Computed values

hybrid DFT (HSE06) run on NbWMo4 (space group Cmm2) finished: volume = 15.8 Å³/atom
hybrid DFT (HSE06) run on YRh3Al2 (space group P6/mmm) finished: volume = 16.6 Å³/atom